Computed values

At the hybrid DFT (HSE06) level, Sn4Cu2La3 (#12) shows a density of states within about 0.2 eV of the Fermi level of 0.314 states/eV per atom.
At the hybrid DFT (HSE06) level, SnAl2Fe3 (#164) shows a density of states within about 0.2 eV of the Fermi level of 0.287 states/eV per atom, a spin polarisation near the Fermi level of -34.18 % and a largest spin moment on one atom of 2.438 μB.
According to r2SCAN+SOC, SnAg4Sc5 (#123) (remark: doubtful: the average over energy may be far from the value at the Fermi level itself, and can even change the other way) has a density of states within about 0.2 eV of the Fermi level of 0.786 states/eV per atom.
According to vdW-DF, rutile VO2 (uniaxial strain ε = +3% along [110]) has a density of states within about 0.2 eV of the Fermi level of 0.520 states/eV per atom, a spin polarisation near the Fermi level of 98.09 % and a largest spin moment on one atom of 1.094 μB.
At the DFT (PBEsol) level, Cd4PbTe5 (#139) (remark: doubtful) shows a density of states within about 0.2 eV of the Fermi level of 0.412 states/eV per atom.
At the r2SCAN+D3(BJ) level, NiNO2F6 (#65) (remark: doubtful: the average over energy may be far from the value at the Fermi level itself, and can even change the other way) shows a density of states within about 0.2 eV of the Fermi level of 0.622 states/eV per atom.
At the optB86b-vdW level, CuMnAl4 (#123) (keeping the Ti4MnCu lattice) shows a density of states within about 0.2 eV of the Fermi level of 0.637 states/eV per atom, a spin polarisation near the Fermi level of -33.11 % and a largest spin moment on one atom of 1.590 μB.
According to optB88-vdW, PdRuSi4 (#166) has a density of states within about 0.2 eV of the Fermi level of 0.360 states/eV per atom.
According to DFT (PBEsol), InCu2Sc2 (#127) has a density of states within about 0.2 eV of the Fermi level of 0.680 states/eV per atom.
At the DFT (PBEsol) level, AlGaCo (#131) shows a density of states within about 0.2 eV of the Fermi level of 0.508 states/eV per atom, a shear modulus (Hill average) of 77.22 GPa, a Young's modulus (Hill average) of 194.9 GPa, an elastic constant C11 of 272.2 GPa, an elastic constant C12 of 33.72 GPa and an elastic constant C13 of 73.89 GPa.
According to DFT (PBEsol), BiIn (#187) (+2% strain along [0001], no Poisson relaxation) (remark: doubtful: the k-mesh, or the interpolation on it, may be too coarse) has a density of states within about 0.2 eV of the Fermi level of 0.534 states/eV per atom.
According to DFT-LDA, HfFe2SrO6 (#187) has a density of states within about 0.2 eV of the Fermi level of 0.754 states/eV per atom, a spin polarisation near the Fermi level of -86.11 % and a largest spin moment on one atom of 3.990 μB.
According to WC, Mo6WNb (#123) has a density of states within about 0.2 eV of the Fermi level of 0.527 states/eV per atom.
At the SCAN level, Hf2Cr2C3 (#160) (remark: doubtful: the average over energy may be far from the value at the Fermi level itself, and can even change the other way) shows a density of states within about 0.2 eV of the Fermi level of 0.245 states/eV per atom.
According to SOGGA11, NaTlRuF6 (F-43m) (remark: doubtful: the average over energy may be far from the value at the Fermi level itself, and can even change the other way) has a density of states within about 0.2 eV of the Fermi level of 0.874 states/eV per atom.
According to LDA+SOC, Al4Co5Ge (#123) has a density of states within about 0.2 eV of the Fermi level of 0.609 states/eV per atom, a largest spin moment on one atom of 0.434 μB and a largest orbital moment on one atom, in size of 0.020 μB.